Computed values

| formula | system | theory | remark | result |
|---|---|---|---|---|
| Si(001)-(2×1):H surface (termination intact outside the sites involved) | band of the symmetric Si-Cl stretch of Cl bonded to Si (mixed with the symmetric Ge-Si stretch of Si bonded to two Cl and two Ge; one mode per cell) at the reacting site after the step SiCl2(g) → SiCl2* (at the two atoms of one dimer (bare Ge and bare Ge)), cell area 2.4 nm² | r2SCAN+rVV10 | the product may have lower forms | mean bond length ⟨r⟩ of the stretching bonds 2.049 Å; bond-parallel Cartesian force constant k$_{∥}$ between the two bonded atoms 14.9 eV/Å²; weight of the assigned motion in the band 60 % |
| α-cristobalite SiO$_{2}$(101) with a single-silanol density of 4.9 nm⁻² | band of the O-H stretch of OH bonded to Si (the higher in wavenumber of 2 such; one mode per cell) at the reacting site after the step O-Hf(C5H5)(NMe2)2* → O-HfH(C5H5)(NMe2)* + MeN=CH2 (earlier: HfCp(NMe2)3 binds at O-H and loses NMe2 as HNMe2), cell area 1.6 nm² | DFT-PBEsol | the product may have lower forms | mean bond length ⟨r⟩ of the stretching bonds 0.992 Å |
| hydroxylated m-HfO$_{2}$(-111) with 2.3 terminal and 2.3 bridging OH groups per nm² | band of the O-H stretch of weakly hydrogen-bonded OH bonded to Hf (the higher in wavenumber of 2 such; one mode per cell) at the reacting site after the step O-H* + HfI4 → O-HfI3* + HI, cell area 1.3 nm² | DFT-PBEsol | the product may have lower forms | mean bond length ⟨r⟩ of the stretching bonds 0.975 Å |
| surface-hydroxylated α-Al$_{2}$O$_{3}$(0001) with bridge-bonded OH at an areal density of 15.3 nm⁻² | band of the C-H stretch of CH3 bonded to O (one mode per cell) at the reacting site after the step O-H* + Hf(MeCp)2Me(OMe) → O-Hf(MeCp)2(OMe)* + CH4, cell area 1.4 nm² | DFT-PBEsol | the product may have lower forms | mean bond length ⟨r⟩ of the stretching bonds 1.109 Å |
| hydroxylated bixbyite In2O3(111), with 3.4 bridging OH per nm² | band of the O-H stretch of OH bonded to three In (one mode per cell) at the reacting site before the step O-H* + MoO2Cl2 → O-MoO2Cl* + HCl, 1.8 nm² cell | DFT-PBEsol | - | mean bond length ⟨r⟩ of the stretching bonds 0.974 Å |
| β-Si$_{3}$N$_{4}$(0001) with no adsorbed species | band of the C-H stretch of CH2 bonded to C and N (the 3rd highest in wavenumber of 3 such; one mode per cell) at the reacting site after the step Hf(NEtMe)4 → Hf(NEtMe)3* + NEtMe*, cell area 1.5 nm² | DFT-PBEsol | the product may have lower forms | mean bond length ⟨r⟩ of the stretching bonds 1.122 Å |
| Ge(100)-(2×1):H with one H bonded to each Ge of every dimer | band of the Ge-H stretch of GeH bonded to three Ge (8 modes per cell), cell area 1.3 nm² | rev-vdW-DF2 | - | mean bond length ⟨r⟩ of the stretching bonds 1.557 Å |